| Crystal | Symmetry | System | Functional | Remark | Result |
|---|---|---|---|---|---|
| WRu$_{2}$Zn(110) surface | Fm$\bar{3}$m, No. 225 | 4.3-Å-thick slab | DFT-PBEsol | - | computed bandgap energy 0.00 eV |
| HfZr$_{2}$Pd | P4/mmm, No. 123 | $\mathrm{Pd_{Zr}}^{×}$ center, 32-atom cell, chemical potentials of the pure elements | vdW-DF-cx | doubtful: it includes the strain energy of another functional's geometry | ΔE$_{f}$ -0.04 eV |
| Nb$_{2}$TiMoC$_{4}$ | I$\bar{4}$m2, No. 119 | - | r²SCAN+D3(BJ)-ATM | - | atomic volume 10.7 Å³/atom |
| AgCo$_{4}$MnTe$_{2}$Se$_{6}$ | R3m, No. 160 | - | PBEsol+DMFT | - | long-time d-shell moment in the paramagnet (maximum over sites) 3.994 μ_B; max. d-shell μ$_{inst}$ 4.091 μ_B |
| Cu$_{2}$InBS$_{4}$ | I$\bar{4}$, No. 82 | $\mathrm{Sb_{S}}$ center, substitution level 1/20 | r²SCAN+rVV10 | - | total spin moment m$_{s}$ of the cell 1 μ_B; largest local magnetic moment (spin contribution) 0.127 μ_B |
| LaPdAuAg | R3m, No. 160 | $\mathrm{V_{Pd}}^{×}$ center, 32-atom cell, chemical potentials of the pure elements | DFT (r2SCAN) | - | ΔE$_{f}$ 0.85 eV |
| Hf$_{6}$CN$_{2}$(11$\bar{2}$0) surface | P$\bar{3}$1m, No. 162 | 11.1-Å-thick slab | r²SCAN+SOC | - | surface energy γ 2.68 J/m² |
| Y2IrIn | P4/mmm | (110) surface, 7.3 Å film | DFT (r2SCAN) | - | surface energy γ 1.13 J/m² |